Calculated properties

compound, space group, system, method, remark, result
Fr1 Na2 P1 (100) surface, "Pmmn, #59", 9.9 Å film, SCAN+rVV10, -, E_vac − E_VBM 2.82 eV
Al2 Ba1 Ga2 Sr1, "P4mm, #99", "neutral H at an interstitial site, 24-atom cell", DFT-LDA, -, density of states within about 0.4 eV of the Fermi energy 0.364 states/eV per atom
Cl6 Cs2 Mn1 Tl1 (110) surface, "Fm-3m, #225", 7.5 Å film, HSE12s, -, maximum local spin moment 3.955 μ_B
Ga1 In3 S2 Se2, "Pm, #6", "2D sheet, 1 layer", r²SCAN+D3(BJ), -, energy of cleavage 0.25 J/m²
Hg1 S3 Zn2, "Pmm2, #25", "neutral Zn-site vacancy (site 1 of 3), 48-atom cell, from the pure elements", HSE06 hybrid DFT, doubtful: it includes the strain energy of another functional's geometry, formation enthalpy 4.93 eV
Cu2 Ge1 O4, "C2/c, #15", "S at the O position, 1 in 16", GGA-PBEsol, doubtful: it relaxed to a cell whose proportions differ from the given one's by over 8%, substitutional energy 2.22 eV
Ag1 Co1 (11-20) surface, "P3m1, #156", 5.4 Å film, GGA-PBEsol, -, work function φ 4.34 eV
Ga3 Ge2 Ru1 Y3 (10-10) surface, "P-62m, #189", 17.9 Å film, r2SCAN meta-GGA, -, surface formation energy 1.27 J/m²
B2 C1 Fe3 Sc6 Zn3, "C2/m, #12", -, GAM, -, density of states within about 0.4 eV of the Fermi energy 0.786 states/eV per atom; degree of spin polarisation around EF -32.48 %; maximum local spin moment 1.803 μ_B
CaO2, Immm, "(001) surface, 13.7 Å film", PET-OMat-S (machine-learned potential), -, surface formation energy 0.69 J/m²
Au1 C2 Ga1 Ti4, "P-6m2, #187", "neutral Ti-site vacancy (site 2 of 2), 32-atom cell", GGA-PBEsol, "doubtful: the average over energy may be far from the value at the Fermi level itself, and can even change the other way", density of states within about 0.4 eV of the Fermi energy 0.574 states/eV per atom
C5 N1 Ti3 V3, "P4/mmm, #123", "neutral vanadium-site vacancy (next to 6 C), 48-atom cell", r2SCAN meta-GGA, doubtful, density of states within about 0.4 eV of the Fermi energy 0.385 states/eV per atom; degree of spin polarisation around EF 12.43 %; cell spin magnetic moment 2.166 μ_B; maximum local spin moment 1.002 μ_B